W2Ti in I4/mmm, (001) surface plane, film thickness 19.0 Å by MVS => work function Φ 4.0 eV
Hf3Ge2 in P4/mbm, Cd_Ge, 1 of 12 replaced by r²SCAN => DOS near EF (about ±0.4 eV) 0.633 states/eV per atom
CdHg2Te3 in Pmm2, Se substituting for Te (site 2 of 4), 1 in 12 by HSE => substitution energy 0.0 eV
GeSi3 in Pmm2, neutral Si vacancy (next to 1 Ge and 3 Si), 32-atom cell, Ge-rich by GGA-PBEsol (remark: doubtful) => formation energy E_f 3.2 eV
Ni2Pt in C2/m, Co_Ni (next to 8 Ni and 4 Pt), 1 of 24 replaced by HSE => DOS near EF (about ±0.4 eV) 0.319 states/eV per atom, spin polarization ratio near the Fermi energy -34.35 %, total spin moment per cell 29.93 μB, largest on-site spin moment 2.246 μB
WLiF6 in Fm-3m, Cl_F, 1 of 24 replaced by r²SCAN (remark: doubtful: it includes the strain energy of another functional's geometry) => substitution energy 2.3 eV
ThSrCl6 in R-3, (10-10) surface plane, film thickness 5.9 Å by SOGGA (remark: doubtful: it includes the strain energy of another functional's geometry) => surface energy σ 0.1 J m⁻²
MgAu2Ga in P63/mmc, Al substituting for Ga, 1 in 8 by r2SCAN+D3(BJ)+SOC (remark: doubtful: it includes the strain energy of another functional's geometry) => substitution energy -0.4 eV
MnPS3 (manganese phosphorus trisulfide) in C2/m, Sn_Mn, 1 of 6 replaced by r2SCAN+rVV10 => total spin moment per cell 5.001 μB, largest on-site spin moment 4.403 μB
Cu2UAs2 in P-3m1 by rVV10 => computed bandgap 0.0 eV
AgSc6Te2 in P-62m, (10-10) surface plane, film thickness 20.2 Å by r²SCAN => average nearest-neighbor distance 2.896 Å, film thickness measured between the outermost atomic centers 18.31 Å, shortest interatomic contact 2.751 Å
Ga5InAs3Sb3 in Pmm2, v_Sb× (site 1 of 3), relative to the pure elements, supercell of 24 atoms by DFT-LDA (remark: doubtful: it includes the strain energy of another functional's geometry) => formation energy E_f 2.1 eV
CuAu-ordered Ga2AsSb in P-4m2 by HSE => computed bandgap 0.7 eV [lab value: GaAs0.5Sb0.5 (alloy, F-43m): band gap 0.81 eV]
In2Sc4O in I4/mmm, (001) surface plane, film thickness 15.1 Å by r²SCAN => DOS near EF (about ±0.2 eV) 0.481 states/eV per atom
InTeS in P21/c, (001) surface, 13.2 Å film by HSE (remark: doubtful: it includes the strain energy of another functional's geometry) => surface energy σ 0.2 J m⁻²
CoPtCu5 in Cm by EAM (force field) => cell volume per atom 12 A^3/atom
Ga2Ru8TaZr5 in P2/m by rev-vdW-DF2 => DOS near EF (about ±0.4 eV) 0.293 states/eV per atom
Cu2NiMn in I-4m2 by HSE => computed bandgap 0.0 eV
Zn8SSe7 in R3m, S_Se× (site 1 of 7), relative to the pure elements, supercell of 48 atoms by r²SCAN => formation energy E_f -0.3 eV
PtRuW2 in I4/mmm, (100) surface plane, film thickness 7.8 Å by PET-OMat-S (machine-learned potential) => surface energy σ 3.1 J m⁻²
IrLaMgSi2 in I-4m2 by MACE-MPA-0 (machine-learned potential) => isotropic shear modulus μ (Hill approximation) 61.61 GPa, VRH-averaged elastic modulus E 157.4 GPa, second-order elastic constant C11 172.4 GPa, second-order elastic constant C12 75.38 GPa, second-order elastic constant C13 92.94 GPa, second-order elastic constant C33 204.0 GPa
ScPd4Au in Cmmm by r²SCAN => heat of formation -0.6 eV/atom
KAuS3 in C2/c by GGA-PBEsol (remark: without LO-TO splitting) => highest phonon wavenumber at q = 0 (without LO–TO splitting) 410 1/cm
AuNaSe2 in P21/c, (010) surface plane, film thickness 12.5 Å by MACE-MPA-0 (machine-learned potential) => surface energy σ 0.6 J m⁻²